First-principles data

With HSE06, we obtain for InTi2I6 (C2) a calculated smallest direct gap of 1.02 eV and a calculated E_gap with SO coupling of 0.90 eV.
Calculations on orthorhombic In2Te3 (#44) with r2SCAN+rVV10 yield an electron occupation of the 5s subshell per indium atom of 1.1, a normalized first moment of the occupied In 5s projected density of states about the VBM of -6.44 eV, an electron occupation of the 5p subshell per indium atom of 1.7, an electron occupation of the 5s subshell per tellurium atom of 1.7, a normalized first moment of the occupied Te 5s projected density of states about the VBM of -11.22 eV and an electron occupation of the 5p subshell per tellurium atom of 4.3.
With r²SCAN, we obtain for Y5Rh4Cu (P4/mmm) a shear modulus G of 36.1 GPa, a Young's modulus of 97.2 GPa, a Poisson coefficient of 0.35, a ρ_calc of 7.58 g cm⁻³, a modulus of hydrostatic compression of 105 GPa and a universal elastic anisotropy index of 0.23.
Calculations on Rb2AgNbSe4 (Fddd) with r2SCAN+rVV10 yield a shear modulus G of 8.9 GPa, a Young's modulus of 23.2 GPa, a Poisson coefficient of 0.30, a ρ_calc of 4.52 g cm⁻³, a modulus of hydrostatic compression of 18.4 GPa and a universal elastic anisotropy index of 1.7.
Calculations on rhombohedral Zn3CeRb2F12 (#166) with r²SCAN yield a hole effective mass mh* in the (001) plane of 0.96 m₀.
With r²SCAN, we obtain for tetragonal ordered LaRhGe0.5Si0.5 (#99) an ε2^inter(0.5 eV) of 32, an ε2^inter(0.75 eV) of 43, an ε2^inter(1 eV) of 31, an ε2^inter(1.25 eV) of 26, an ε2^inter(1.5 eV) of 24 and an ε2^inter(2 eV) of 14.
With HSE06, we obtain for tetragonal SnGaAuPdBa (#129) a calculated VBM–CBM gap of 0.00 eV.
Calculations on LuAg(SO4)2 (P21/m) with HSE06 yield a calculated VBM–CBM gap of 5.08 eV.
Calculations on ScIr2 (P63/mmc) with r²SCAN yield an electron occupation of the 3d subshell per scandium atom of 1.8, a scandium 3d band centre (filled states only, Fermi level at zero) of -2.64 eV, an electron occupation of the 5d subshell per iridium atom of 7.9 and an iridium 5d band centre (filled states only, Fermi level at zero) of -3.57 eV.
Calculations on trigonal Sn2CeBa3O9 (#164) with r²SCAN yield an average volume of barium atoms by Bader partitioning of 23.0 Å^3, an average volume of cerium atoms by Bader partitioning of 14.7 Å^3, an average volume of tin atoms by Bader partitioning of 9.7 Å^3 and an average volume of oxygen atoms by Bader partitioning of 13.9 Å^3.
Calculations on cubic Mg23La6Te (#225) with r²SCAN yield a N_5d(EF) of La in states/(eV·La atom) of 1.45, a N_4f(EF) of La in states/(eV·La atom) of 0.10, a N_5s(EF) of Te in states/(eV·Te atom) of 0.008 and a N_5p(EF) of Te in states/(eV·Te atom) of 0.035.
With r2SCAN+rVV10, we obtain for monoclinic NpY2Rb2Se6 (#12) a C44 of 16.2 GPa, a C55 of 15.4 GPa, a C66 of 25.6 GPa, a C15 of -6.7 GPa, a C25 of 6.7 GPa and a C35 of -0.3 GPa.
Calculations on MgCu2Ge (Cmcm) with r²SCAN yield an optical reflectivity R at 450 nm of 51 %, an optical reflectivity R at 550 nm of 62 %, an optical reflectivity R at 633 nm of 63 % and an optical reflectivity R at 650 nm of 63 %.
Calculations on orthorhombic AlCuCa (#62) with r²SCAN yield a real part of the dielectric function at 633 nm of -8.1 and an absorptive part ε2 of the complex permittivity for 633 nm light of 20.
With r2SCAN+rVV10, we obtain for orthorhombic PaCdBa2S5 (#36) an electron occupation of the 5p subshell per barium atom of 6.0, a normalized first moment of the occupied Ba 5p projected density of states about the VBM of -13.42 eV, an electron occupation of the 4d subshell per cadmium atom of 10, a normalized first moment of the occupied Cd 4d projected density of states about the VBM of -9.17 eV, an electron occupation of the 6d subshell per protactinium atom of 2.4 and an electron occupation of the 5f subshell per protactinium atom of 1.8.
With r²SCAN, we obtain for monoclinic Ni4BP (#15) an optical reflectivity R at 450 nm of 46 %, an optical reflectivity R at 550 nm of 52 %, an optical reflectivity R at 633 nm of 55 % and an optical reflectivity R at 650 nm of 55 %.
With r2SCAN+rVV10, we obtain for rhombohedral NpHgK2Cl6 (#146) a hole effective mass mh* in the (001) plane of 5.7 m₀ and a hole effective mass along [001] of 3.7 m₀.
With r2SCAN+rVV10 shifted to the HSE06 gap, we obtain for RbNa2InBr4 (P2/m) a n(0) of 1.86, an ε_inf of 3.47, a refractive index at 589 nm of 1.93, a birefringence Δn at long wavelengths of 0.041, a birefringence value (Δn) at λ = 589 nm of 0.044 and an Abbe's number of 17.
With r2SCAN+rVV10, we obtain for orthorhombic PtSO4 (#23) an in-plane electron mass of 1.1 m₀, a density of states effective mass for electrons of 3.1 m₀, a conduction-band effective DOS at 300 K of 1.4e+20 per cm³, an E_CB2 − E_CB1 of 0.87 eV, a hole effective mass of 5.1 m₀ and an in-plane hole effective mass of 3.4 m₀.
Calculations on cubic ThNiF6 (#225) with r2SCAN+U yield a formation energy from the elements of -3.55 eV/atom.
With r2SCAN+U+rVV10, we obtain for monoclinic CuRa2Cl6 (#14) an electron occupation of the 3d subshell per copper atom of 9.3, a normalized first moment of the occupied Cu 3d projected density of states about the VBM of -3.26 eV, an electron occupation of the 3p subshell per chlorine atom of 5.7 and a normalized first moment of the occupied Cl 3p projected density of states about the VBM of -1.51 eV.
Calculations on trigonal SnZnTeO6 (#150) with r²SCAN yield an average electron effective mass of 0.27 m₀.
With HSE06, we obtain for rhombohedral BiCaSrI (#166) a calculated VBM–CBM gap of 2.46 eV.
With r²SCAN, we obtain for Hf2IrCu (P21/m) a bare intraband plasma frequency ħω_p of 3.12 eV, a smallest principal Drude plasma energy ħω_p of 2.96 eV, a lowest plasmon frequency of 15.79 eV, a plasmonic quality factor −ε1/ε2 at 633 nm of 0.02, a solar absorptance αs (opaque) of 43 % and a visible transmittance T_vis at a film thickness of 10 nm of 26 %.